Simulation summary

Q: What does binary-encounter-Bethe (BEB) theory on Hartree-Fock orbitals with an ωB97M-V threshold give for gaseous GaF (name: gallium monofluoride) (remark: not checked against measurements)?
A: The electron-impact total ionization cross section (TICS) at 12 eV is 0.162 Å², the electron-impact total ionization cross section (TICS) at 15 eV is 0.526 Å², the electron-impact total ionization cross section (TICS) at 20 eV is 1.27 Å², the electron-impact total ionization cross section (TICS) at 30 eV is 2.37 Å², the electron-impact total ionization cross section (TICS) at 50 eV is 3.40 Å² and the electron-impact total ionization cross section (TICS) at 70 eV is 3.77 Å².

Task: estimate the binary-encounter-Bethe (BEB) theory on Hartree-Fock orbitals with an ωB97M-V threshold result for gaseous IrO2F (name: fluorodioxoiridium) (remark: not checked against measurements; its ionization threshold is unsure; Hartree-Fock's electronic state may differ from DFT's).
Answer: electron-impact total ionization cross section (TICS) at 12 eV 0.0632 Å², electron-impact total ionization cross section (TICS) at 15 eV 0.396 Å², electron-impact total ionization cross section (TICS) at 20 eV 1.48 Å², electron-impact total ionization cross section (TICS) at 30 eV 3.89 Å², electron-impact total ionization cross section (TICS) at 50 eV 6.33 Å² and electron-impact total ionization cross section (TICS) at 70 eV 7.26 Å²

Task: estimate the binary-encounter-Bethe (BEB) theory on Hartree-Fock orbitals with an ωB97M-V threshold result for gaseous TaO2I (name: iododioxotantalum) (remark: not checked against measurements; Hartree-Fock's electronic state may differ from DFT's).
Answer: electron-impact total ionization cross section (TICS) at 12 eV 0.466 Å², electron-impact total ionization cross section (TICS) at 15 eV 1.95 Å², electron-impact total ionization cross section (TICS) at 20 eV 4.75 Å², electron-impact total ionization cross section (TICS) at 30 eV 8.19 Å², electron-impact total ionization cross section (TICS) at 50 eV 10.8 Å² and electron-impact total ionization cross section (TICS) at 70 eV 11.3 Å²

Task: estimate the binary-encounter-Bethe (BEB) theory on Hartree-Fock orbitals with an ωB97M-V threshold result for gaseous PtO2 (name: platinum dioxide) (remark: not checked against measurements; its ionization threshold is unsure; Hartree-Fock's electronic state may differ from DFT's).
Answer: electron-impact total ionization cross section (TICS) at 12 eV 0.0498 Å², electron-impact total ionization cross section (TICS) at 15 eV 0.407 Å², electron-impact total ionization cross section (TICS) at 20 eV 1.59 Å², electron-impact total ionization cross section (TICS) at 30 eV 3.80 Å², electron-impact total ionization cross section (TICS) at 50 eV 5.92 Å² and electron-impact total ionization cross section (TICS) at 70 eV 6.65 Å²

Task: estimate the binary-encounter-Bethe (BEB) theory on Hartree-Fock orbitals with an ωB97M-V threshold result for gaseous ZrOF2 (name: difluorooxozirconium) (remark: not checked against measurements; Hartree-Fock's electronic state may differ from DFT's).
Answer: electron-impact total ionization cross section (TICS) at 12 eV 0.0907 Å², electron-impact total ionization cross section (TICS) at 15 eV 0.605 Å², electron-impact total ionization cross section (TICS) at 20 eV 1.77 Å², electron-impact total ionization cross section (TICS) at 30 eV 3.90 Å², electron-impact total ionization cross section (TICS) at 50 eV 6.03 Å² and electron-impact total ionization cross section (TICS) at 70 eV 6.93 Å²

Task: estimate the binary-encounter-Bethe (BEB) theory on Hartree-Fock orbitals with an ωB97M-V threshold result for gaseous GeCl3(NCO) (name: trichloro(isocyanato)germane) (remark: not checked against measurements).
Answer: electron-impact total ionization cross section (TICS) at 12 eV 0.0309 Å², electron-impact total ionization cross section (TICS) at 15 eV 0.950 Å², electron-impact total ionization cross section (TICS) at 20 eV 4.11 Å², electron-impact total ionization cross section (TICS) at 30 eV 9.08 Å², electron-impact total ionization cross section (TICS) at 50 eV 13.5 Å² and electron-impact total ionization cross section (TICS) at 70 eV 14.7 Å²

Q: What does binary-encounter-Bethe (BEB) theory on Hartree-Fock orbitals with an ωB97M-V threshold give for gaseous SiHCl2I (name: dichloroiodosilane) (remark: not checked against measurements)?
A: The electron-impact total ionization cross section (TICS) at 12 eV is 0.785 Å², the electron-impact total ionization cross section (TICS) at 15 eV is 2.61 Å², the electron-impact total ionization cross section (TICS) at 20 eV is 6.21 Å², the electron-impact total ionization cross section (TICS) at 30 eV is 10.7 Å², the electron-impact total ionization cross section (TICS) at 50 eV is 13.9 Å² and the electron-impact total ionization cross section (TICS) at 70 eV is 14.1 Å².

Q: What does binary-encounter-Bethe (BEB) theory on Hartree-Fock orbitals with an ωB97M-V threshold give for gaseous MoO2Cl2(NHMe2) (name: dichloro(dimethylamine)dioxomolybdenum) (remark: not checked against measurements; Hartree-Fock's electronic state may differ from DFT's)?
A: The electron-impact total ionization cross section (TICS) at 12 eV is 0.164 Å², the electron-impact total ionization cross section (TICS) at 15 eV is 1.46 Å², the electron-impact total ionization cross section (TICS) at 20 eV is 5.40 Å², the electron-impact total ionization cross section (TICS) at 30 eV is 11.7 Å², the electron-impact total ionization cross section (TICS) at 50 eV is 17.5 Å² and the electron-impact total ionization cross section (TICS) at 70 eV is 19.1 Å².

Task: estimate the binary-encounter-Bethe (BEB) theory on Hartree-Fock orbitals with an ωB97M-V threshold result for gaseous AsHCl2 (name: dichloroarsine) (remark: not checked against measurements).
Answer: electron-impact total ionization cross section (TICS) at 12 eV 0.248 Å², electron-impact total ionization cross section (TICS) at 15 eV 1.37 Å², electron-impact total ionization cross section (TICS) at 20 eV 3.99 Å², electron-impact total ionization cross section (TICS) at 30 eV 7.30 Å², electron-impact total ionization cross section (TICS) at 50 eV 9.80 Å² and electron-impact total ionization cross section (TICS) at 70 eV 10.1 Å²

Task: estimate the binary-encounter-Bethe (BEB) theory on Hartree-Fock orbitals with an ωB97M-V threshold result for gaseous TeO2Cl2 (name: dichlorodioxotellurium) (remark: not checked against measurements).
Answer: electron-impact total ionization cross section (TICS) at 12 eV 0.0550 Å², electron-impact total ionization cross section (TICS) at 15 eV 0.823 Å², electron-impact total ionization cross section (TICS) at 20 eV 3.34 Å², electron-impact total ionization cross section (TICS) at 30 eV 7.22 Å², electron-impact total ionization cross section (TICS) at 50 eV 10.7 Å² and electron-impact total ionization cross section (TICS) at 70 eV 11.7 Å²

Task: estimate the binary-encounter-Bethe (BEB) theory on Hartree-Fock orbitals with an ωB97M-V threshold result for gaseous BEt3 (name: triethylborane) (remark: not checked against measurements).
Answer: electron-impact total ionization cross section (TICS) at 12 eV 0.505 Å², electron-impact total ionization cross section (TICS) at 15 eV 2.01 Å², electron-impact total ionization cross section (TICS) at 20 eV 6.27 Å², electron-impact total ionization cross section (TICS) at 30 eV 12.6 Å², electron-impact total ionization cross section (TICS) at 50 eV 17.8 Å² and electron-impact total ionization cross section (TICS) at 70 eV 18.9 Å²

Q: What does binary-encounter-Bethe (BEB) theory on Hartree-Fock orbitals with an ωB97M-V threshold give for gaseous HOCl (name: hypochlorous acid) (remark: not checked against measurements)?
A: The electron-impact total ionization cross section (TICS) at 12 eV is 0.0726 Å², the electron-impact total ionization cross section (TICS) at 15 eV is 0.530 Å², the electron-impact total ionization cross section (TICS) at 20 eV is 1.47 Å², the electron-impact total ionization cross section (TICS) at 30 eV is 3.03 Å², the electron-impact total ionization cross section (TICS) at 50 eV is 4.47 Å² and the electron-impact total ionization cross section (TICS) at 70 eV is 4.88 Å².

Q: What does binary-encounter-Bethe (BEB) theory on Hartree-Fock orbitals with an ωB97M-V threshold give for gaseous TiF4(AsH3) (name: (arsine)tetrafluorotitanium) (remark: not checked against measurements; Hartree-Fock's electronic state may differ from DFT's)?
A: The electron-impact total ionization cross section (TICS) at 12 eV is 0.109 Å², the electron-impact total ionization cross section (TICS) at 15 eV is 0.514 Å², the electron-impact total ionization cross section (TICS) at 20 eV is 2.06 Å², the electron-impact total ionization cross section (TICS) at 30 eV is 5.56 Å², the electron-impact total ionization cross section (TICS) at 50 eV is 8.90 Å² and the electron-impact total ionization cross section (TICS) at 70 eV is 10.1 Å².

Task: estimate the binary-encounter-Bethe (BEB) theory on Hartree-Fock orbitals with an ωB97M-V threshold result for gaseous GaCl2(OtBu) (name: (tert-butoxo)dichlorogallium) (remark: not checked against measurements).
Answer: electron-impact total ionization cross section (TICS) at 12 eV 0.318 Å², electron-impact total ionization cross section (TICS) at 15 eV 1.80 Å², electron-impact total ionization cross section (TICS) at 20 eV 6.24 Å², electron-impact total ionization cross section (TICS) at 30 eV 12.8 Å², electron-impact total ionization cross section (TICS) at 50 eV 18.6 Å² and electron-impact total ionization cross section (TICS) at 70 eV 20.0 Å²

Task: estimate the binary-encounter-Bethe (BEB) theory on Hartree-Fock orbitals with an ωB97M-V threshold result for gaseous TaCl4(dmae) (name: tetrachloro(2-dimethylaminoethoxo)tantalum) (remark: not checked against measurements; Hartree-Fock's electronic state may differ from DFT's).
Answer: electron-impact total ionization cross section (TICS) at 12 eV 0.263 Å², electron-impact total ionization cross section (TICS) at 15 eV 2.65 Å², electron-impact total ionization cross section (TICS) at 20 eV 8.89 Å², electron-impact total ionization cross section (TICS) at 30 eV 18.2 Å², electron-impact total ionization cross section (TICS) at 50 eV 26.4 Å² and electron-impact total ionization cross section (TICS) at 70 eV 28.4 Å²

Task: estimate the binary-encounter-Bethe (BEB) theory on Hartree-Fock orbitals with an ωB97M-V threshold result for gaseous CuHCl (name: chlorohydridocopper) (remark: not checked against measurements; Hartree-Fock's electronic state may differ from DFT's).
Answer: electron-impact total ionization cross section (TICS) at 12 eV 0.355 Å², electron-impact total ionization cross section (TICS) at 15 eV 1.46 Å², electron-impact total ionization cross section (TICS) at 20 eV 3.15 Å², electron-impact total ionization cross section (TICS) at 30 eV 5.25 Å², electron-impact total ionization cross section (TICS) at 50 eV 6.82 Å² and electron-impact total ionization cross section (TICS) at 70 eV 7.08 Å²

Task: estimate the binary-encounter-Bethe (BEB) theory on Hartree-Fock orbitals with an ωB97M-V threshold result for gaseous NbCl5(AsH3) (name: (arsine)pentachloroniobium) (remark: not checked against measurements; Hartree-Fock's electronic state may differ from DFT's).
Answer: electron-impact total ionization cross section (TICS) at 12 eV 0.285 Å², electron-impact total ionization cross section (TICS) at 15 eV 2.40 Å², electron-impact total ionization cross section (TICS) at 20 eV 8.34 Å², electron-impact total ionization cross section (TICS) at 30 eV 16.1 Å², electron-impact total ionization cross section (TICS) at 50 eV 22.2 Å² and electron-impact total ionization cross section (TICS) at 70 eV 23.2 Å²

Task: estimate the binary-encounter-Bethe (BEB) theory on Hartree-Fock orbitals with an ωB97M-V threshold result for gaseous PO(OH) (name: hydroxooxophosphorus) (remark: not checked against measurements).
Answer: electron-impact total ionization cross section (TICS) at 12 eV 0.0691 Å², electron-impact total ionization cross section (TICS) at 15 eV 0.429 Å², electron-impact total ionization cross section (TICS) at 20 eV 1.45 Å², electron-impact total ionization cross section (TICS) at 30 eV 3.28 Å², electron-impact total ionization cross section (TICS) at 50 eV 5.01 Å² and electron-impact total ionization cross section (TICS) at 70 eV 5.58 Å²

Q: What does binary-encounter-Bethe (BEB) theory on Hartree-Fock orbitals with an ωB97M-V threshold give for gaseous CH2(SiCl3)2 (name: bis(trichlorosilyl)methane) (remark: not checked against measurements)?
A: The electron-impact total ionization cross section (TICS) at 12 eV is 0.0652 Å², the electron-impact total ionization cross section (TICS) at 15 eV is 1.83 Å², the electron-impact total ionization cross section (TICS) at 20 eV is 7.67 Å², the electron-impact total ionization cross section (TICS) at 30 eV is 16.1 Å², the electron-impact total ionization cross section (TICS) at 50 eV is 23.1 Å² and the electron-impact total ionization cross section (TICS) at 70 eV is 24.4 Å².

Q: What does binary-encounter-Bethe (BEB) theory on Hartree-Fock orbitals with an ωB97M-V threshold give for gaseous WCl5(NCO) (name: pentachloro(isocyanato)tungsten) (remark: not checked against measurements; Hartree-Fock's electronic state may differ from DFT's)?
A: The electron-impact total ionization cross section (TICS) at 12 eV is 0.275 Å², the electron-impact total ionization cross section (TICS) at 15 eV is 2.12 Å², the electron-impact total ionization cross section (TICS) at 20 eV is 7.00 Å², the electron-impact total ionization cross section (TICS) at 30 eV is 14.3 Å², the electron-impact total ionization cross section (TICS) at 50 eV is 20.7 Å² and the electron-impact total ionization cross section (TICS) at 70 eV is 22.2 Å².

Task: estimate the binary-encounter-Bethe (BEB) theory on Hartree-Fock orbitals with an ωB97M-V threshold result for gaseous SnOF (name: fluorooxotin) (remark: not checked against measurements).
Answer: electron-impact total ionization cross section (TICS) at 12 eV 0.145 Å², electron-impact total ionization cross section (TICS) at 15 eV 0.577 Å², electron-impact total ionization cross section (TICS) at 20 eV 1.66 Å², electron-impact total ionization cross section (TICS) at 30 eV 3.42 Å², electron-impact total ionization cross section (TICS) at 50 eV 4.98 Å² and electron-impact total ionization cross section (TICS) at 70 eV 5.46 Å²

Task: estimate the binary-encounter-Bethe (BEB) theory on Hartree-Fock orbitals with an ωB97M-V threshold result for gaseous Sn(SiCl3)Cl3 (name: trichloro(trichlorosilyl)tin) (remark: not checked against measurements).
Answer: electron-impact total ionization cross section (TICS) at 12 eV 0.196 Å², electron-impact total ionization cross section (TICS) at 15 eV 1.93 Å², electron-impact total ionization cross section (TICS) at 20 eV 7.57 Å², electron-impact total ionization cross section (TICS) at 30 eV 15.4 Å², electron-impact total ionization cross section (TICS) at 50 eV 21.6 Å² and electron-impact total ionization cross section (TICS) at 70 eV 22.7 Å²

Q: What does binary-encounter-Bethe (BEB) theory on Hartree-Fock orbitals with an ωB97M-V threshold give for gaseous W(vinyl)Cl5 (name: pentachloro(vinyl)tungsten) (remark: not checked against measurements; Hartree-Fock's electronic state may differ from DFT's)?
A: The electron-impact total ionization cross section (TICS) at 12 eV is 0.322 Å², the electron-impact total ionization cross section (TICS) at 15 eV is 2.47 Å², the electron-impact total ionization cross section (TICS) at 20 eV is 7.93 Å², the electron-impact total ionization cross section (TICS) at 30 eV is 15.6 Å², the electron-impact total ionization cross section (TICS) at 50 eV is 22.0 Å² and the electron-impact total ionization cross section (TICS) at 70 eV is 23.3 Å².

Q: What does binary-encounter-Bethe (BEB) theory on Hartree-Fock orbitals with an ωB97M-V threshold give for gaseous SiHMeCl2 (name: dichloro(methyl)silane) (remark: not checked against measurements)?
A: The electron-impact total ionization cross section (TICS) at 12 eV is 0.0923 Å², the electron-impact total ionization cross section (TICS) at 15 eV is 1.10 Å², the electron-impact total ionization cross section (TICS) at 20 eV is 4.02 Å², the electron-impact total ionization cross section (TICS) at 30 eV is 8.15 Å², the electron-impact total ionization cross section (TICS) at 50 eV is 11.4 Å² and the electron-impact total ionization cross section (TICS) at 70 eV is 12.0 Å².

Q: What does binary-encounter-Bethe (BEB) theory on Hartree-Fock orbitals with an ωB97M-V threshold give for gaseous C2F5CH2OH (name: 2,2,3,3,3-pentafluoro-1-propanol) (remark: not checked against measurements)?
A: The electron-impact total ionization cross section (TICS) at 12 eV is 0.0275 Å², the electron-impact total ionization cross section (TICS) at 15 eV is 0.229 Å², the electron-impact total ionization cross section (TICS) at 20 eV is 1.07 Å², the electron-impact total ionization cross section (TICS) at 30 eV is 4.24 Å², the electron-impact total ionization cross section (TICS) at 50 eV is 8.25 Å² and the electron-impact total ionization cross section (TICS) at 70 eV is 10.1 Å².

Q: What does binary-encounter-Bethe (BEB) theory on Hartree-Fock orbitals with an ωB97M-V threshold give for gaseous GeH3(iPr) (name: isopropylgermane) (remark: not checked against measurements)?
A: The electron-impact total ionization cross section (TICS) at 12 eV is 0.296 Å², the electron-impact total ionization cross section (TICS) at 15 eV is 1.56 Å², the electron-impact total ionization cross section (TICS) at 20 eV is 4.53 Å², the electron-impact total ionization cross section (TICS) at 30 eV is 8.83 Å², the electron-impact total ionization cross section (TICS) at 50 eV is 12.1 Å² and the electron-impact total ionization cross section (TICS) at 70 eV is 12.6 Å².

Q: What does binary-encounter-Bethe (BEB) theory on Hartree-Fock orbitals with an ωB97M-V threshold give for gaseous BH2(OMe) (name: methoxyborane) (remark: not checked against measurements)?
A: The electron-impact total ionization cross section (TICS) at 12 eV is 0.0623 Å², the electron-impact total ionization cross section (TICS) at 15 eV is 0.506 Å², the electron-impact total ionization cross section (TICS) at 20 eV is 1.75 Å², the electron-impact total ionization cross section (TICS) at 30 eV is 4.00 Å², the electron-impact total ionization cross section (TICS) at 50 eV is 6.00 Å² and the electron-impact total ionization cross section (TICS) at 70 eV is 6.55 Å².

Task: estimate the binary-encounter-Bethe (BEB) theory on Hartree-Fock orbitals with an ωB97M-V threshold result for gaseous PCl5 (name: phosphorus pentachloride) (remark: not checked against measurements).
Answer: electron-impact total ionization cross section (TICS) at 12 eV 0.250 Å², electron-impact total ionization cross section (TICS) at 15 eV 1.87 Å², electron-impact total ionization cross section (TICS) at 20 eV 6.00 Å², electron-impact total ionization cross section (TICS) at 30 eV 11.9 Å², electron-impact total ionization cross section (TICS) at 50 eV 16.7 Å² and electron-impact total ionization cross section (TICS) at 70 eV 17.7 Å²

Task: estimate the binary-encounter-Bethe (BEB) theory on Hartree-Fock orbitals with an ωB97M-V threshold result for gaseous SiF(OMe) (name: fluoro(methoxo)silicon) (remark: not checked against measurements).
Answer: electron-impact total ionization cross section (TICS) at 12 eV 0.283 Å², electron-impact total ionization cross section (TICS) at 15 eV 0.900 Å², electron-impact total ionization cross section (TICS) at 20 eV 2.21 Å², electron-impact total ionization cross section (TICS) at 30 eV 4.66 Å², electron-impact total ionization cross section (TICS) at 50 eV 6.91 Å² and electron-impact total ionization cross section (TICS) at 70 eV 7.59 Å²

Task: estimate the binary-encounter-Bethe (BEB) theory on Hartree-Fock orbitals with an ωB97M-V threshold result for gaseous CoOBr (name: bromooxocobalt) (remark: not checked against measurements; its ionization threshold is unsure; Hartree-Fock's electronic state may differ from DFT's).
Answer: electron-impact total ionization cross section (TICS) at 12 eV 0.311 Å², electron-impact total ionization cross section (TICS) at 15 eV 1.39 Å², electron-impact total ionization cross section (TICS) at 20 eV 3.20 Å², electron-impact total ionization cross section (TICS) at 30 eV 5.54 Å², electron-impact total ionization cross section (TICS) at 50 eV 7.46 Å² and electron-impact total ionization cross section (TICS) at 70 eV 7.89 Å²

Q: What does binary-encounter-Bethe (BEB) theory on Hartree-Fock orbitals with an ωB97M-V threshold give for gaseous BH3(OH2) (name: aquatrihydridoboron) (remark: not checked against measurements)?
A: The electron-impact total ionization cross section (TICS) at 12 eV is 0.112 Å², the electron-impact total ionization cross section (TICS) at 15 eV is 0.815 Å², the electron-impact total ionization cross section (TICS) at 20 eV is 2.00 Å², the electron-impact total ionization cross section (TICS) at 30 eV is 3.82 Å², the electron-impact total ionization cross section (TICS) at 50 eV is 5.25 Å² and the electron-impact total ionization cross section (TICS) at 70 eV is 5.56 Å².

Q: What does binary-encounter-Bethe (BEB) theory on Hartree-Fock orbitals with an ωB97M-V threshold give for gaseous NbFCl4 (name: tetrachlorofluoroniobium) (remark: not checked against measurements; Hartree-Fock's electronic state may differ from DFT's)?
A: The electron-impact total ionization cross section (TICS) at 12 eV is 0.111 Å², the electron-impact total ionization cross section (TICS) at 15 eV is 1.15 Å², the electron-impact total ionization cross section (TICS) at 20 eV is 4.80 Å², the electron-impact total ionization cross section (TICS) at 30 eV is 10.1 Å², the electron-impact total ionization cross section (TICS) at 50 eV is 14.6 Å² and the electron-impact total ionization cross section (TICS) at 70 eV is 15.8 Å².